Calculated properties

## TiMoS2Se2 (Pm)
LDA results
electronic DOS in a window of about ±0.4 eV centered on the Fermi energy: 0.295 states/eV per atom